MgFe2Ni3Sb3 (No. 186) by r2SCAN+DMFT at 600 K with a fixed double counting, paramagnetic -> paramagnet's gap by DMFT 0.0 eV, largest instantaneous local moment along one axis by DMFT 2.85 μB, paramagnet's largest lasting local moment along one axis by DMFT 2.71 μB
V2RuRhAs2 (No. 115), double counting: fixed, bands: pbesol, kelvin: 600 by PBEsol+DMFT at 600 K with a fixed double counting, paramagnetic -> paramagnet's gap by DMFT 0.0 eV, mass enhancement by DMFT 1.43, electronic heat capacity coefficient γ by DMFT, per formula unit 23.7 mJ/(mol K²), paramagnet's largest lasting local moment along one axis by DMFT 0.46 μB, largest instantaneous local moment along one axis by DMFT 1.90 μB
CoNi2Cu (No. 123), double counting: fixed, kelvin: 600 by PBEsol+DMFT at 600 K with a fixed double counting, paramagnetic -> paramagnet's gap by DMFT 0.0 eV, mass enhancement by DMFT 3.60, electronic heat capacity coefficient γ by DMFT, per formula unit 108.0 mJ/(mol K²), paramagnet's largest lasting local moment along one axis by DMFT 1.50 μB, largest instantaneous local moment along one axis by DMFT 1.80 μB
Ca2YFe6As6 (No. 139), double counting: fixed, bands: pbesol, kelvin: 600 by PBEsol+DMFT at 600 K with a fixed double counting, paramagnetic -> paramagnet's gap by DMFT 0.0 eV, mass enhancement by DMFT 2.69, electronic heat capacity coefficient γ by DMFT, per formula unit 136.1 mJ/(mol K²), paramagnet's largest lasting local moment along one axis by DMFT 1.36 μB, largest instantaneous local moment along one axis by DMFT 2.16 μB